Sn2(SO4)F2 in C2/c was studied in r²SCAN+rVV10, where its net moment equals 0.0 μB/atom.